First-principles data

With optB88-vdW, we obtain for a film, in (010) orientation, of platinum cobalt germanide (PtCoGe) (thickness: approx. 9 Å, indexing: ordered cell) a WF of 5.1 eV.
With BEEF-vdW, we obtain for neutral Sc on the Ga site (Sc(Ga)) in Sc5In4Ga intermetallic [#123] (40-atom cell, chemical potentials of the pure elements) (remark: doubtful: it includes the strain energy of another functional's geometry) a formation enthalpy of 1.5 eV.
Calculations on the neutral La vacancy (V(La)) in lanthanum copper oxide (LaCuO3) [#14] (40-atom cell, chemical potentials of the pure elements) with DFT-PBEsol yield a formation enthalpy of 12.0 eV.
With DFT (LDA), we obtain for a (100)-oriented surface of rammelsbergite (nickel diarsenide) [#58] (film thickness 7.1 Å) a WF of 5.1 eV.
Calculations on neutral Ge on the Sn site (Ge(Sn)) in SnSi3CGe3 [#25] (32-atom cell, chemical potentials of the pure elements) with LAK (remark: doubtful: it includes the strain energy of another functional's geometry) yield a formation enthalpy of -0.9 eV.
With DFT-HSE06, we obtain for a (100)-oriented surface of Fr4OCl2 [#139] (film thickness 8.7 Å) a surface energy σ of 0.1 J m⁻².
Calculations on cesium uranium hafnium telluride (CsUHfTe5) [#51] with DFT (LDA) yield a net magnetic moment μ of 0.2 Bohr magnetons per atom.
Calculations on a Ga-for-S substitution (Ga(S)) (site 2 of 3) in HfS3 (hafnium trisulphide) [#11] (1/24 substitution) with optB88-vdW (remark: doubtful: it includes the strain energy of another functional's geometry) yield a substitutional energy of 1.0 eV.
Calculations on a neutral H interstitial in Ag3TiF7 [R3m] (33-atom cell, from the pure elements) with SevenNet-l3i5 (machine-learned potential) yield a formation enthalpy of -0.6 eV.
Calculations on a (11-20)-oriented surface of BaMgPdAl intermetallic [#160] (film thickness 8.9 Å) with r2SCAN+SOC yield a WF of 2.9 eV.
Calculations on a (11-20)-oriented surface of potassium zinc phosphide (KZnP) [#194] (film thickness 8.1 Å) with DFT-HSE06 yield a mean NN distance of 2.565 Å, a separation of the film's two opposite outermost atomic planes of 6.926 Å and a smallest interatomic separation of 2.198 Å.
Calculations on a (11-20)-oriented surface of Ca5Mg intermetallic [#187] (film thickness 3.8 Å) with DFT-HSE06 yield a calculated band-gap energy of 0.0 eV.
Calculations on the (10-10) surface of AuCoS2 [R-3m] (3.8 Å film) with DFT-HSE06 yield a calculated band-gap energy of 0.0 eV.
With optB88-vdW, we obtain for Y3Pd2Sn3 intermetallic [#189] a near-Fermi-level density of states (DOS, window half-width ≈ 0.2 eV) of 0.533 states/eV per atom.
With r2SCAN+D3(BJ), we obtain for a (100)-oriented surface of CaMgCu intermetallic [#129] (film thickness 8.5 Å) a near-Fermi-level density of states (DOS, window half-width ≈ 0.2 eV) of 0.521 states/eV per atom.
With DFT-r2SCAN, we obtain for hafnium tantalum antimonide (Hf3TaSb4) [#146] a bulk modulus K of 126 GPa.
Calculations on a (110)-oriented surface of NaCl-type americium monophosphide (film thickness 11.9 Å) with DFT-r2SCAN yield a net magnetic moment μ of 3.0 Bohr magnetons per atom.
With HSEsol, we obtain for a (11-20)-oriented surface of cesium rubidium lanthanum oxide (CsRbLa2O4) [#187] (film thickness 3.7 Å) a calculated band-gap energy of 3.1 eV.
Calculations on the (110) surface of NiPS [P21/c] (7.7 Å film) with MACE-MPA-0 (machine-learned potential) yield a surface energy σ of 0.7 J m⁻².
With DFT-PBEsol, we obtain for a Sb-for-Te substitution (Sb(Te)) (site 3 of 4) in Zn2SeTe [#156] (1/12 substitution) (remark: doubtful: the moment doesn't fit the electron count, so bands are partly filled on this k-mesh) a net magnetic moment of the simulation cell (spin only) of 0.502 μ_B and a maximum site-projected spin moment of 0.064 μ_B.
Calculations on neutral Ru on the Ta site (Ru(Ta)) in TaRu5 intermetallic [#15] (36-atom supercell) with DFT-r2SCAN yield a near-Fermi-level density of states (DOS, window half-width ≈ 0.4 eV) of 0.965 states/eV per atom.
With DFT-PBEsol, we obtain for a neutral Al self-interstitial (Al(i)) in In3AlPAs3 [#6] (32-atom cell, chemical potentials of the pure elements) a formation enthalpy of 2.6 eV.
With DFT-PBEsol, we obtain for Rh6TiAl intermetallic [#25] a calculated band-gap energy of 0.0 eV.
Calculations on Cd substituting for Ir in K2NaIrH6 [Fm-3m] (1 in 4) with BLYP (remark: doubtful: it includes the strain energy of another functional's geometry) yield a substitutional energy of 4.5 eV.